[one-shot HSE06 on r²SCAN+rVV10 orbitals and geometries] a free-standing (111) film of 5 cation layers cut from polar orthorhombic (Pca21) HfO2, polar axis c, with 6 H2O taken up on each face per 45 Å² cell (remark: not checked against measurements; some molecules are loosely bound and turn easily; sensitive to the arrangement of H; the k-mesh can miss a band edge): electron affinity (from the bulk band edge, polarization's positive face) = -0.56 eV, electron affinity (from the bulk band edge, polarization's negative face) = 2.48 eV